DFT results

GGA-PBEsol predicts that Mg16PSe15 [No. 44] has a largest spin moment on one atom of 0.438 μB.
HSE predicts that the (100) surface of Na2SrCoO4 [I-4] (8.5 Å film) has a largest spin moment on one atom of 2.248 μB.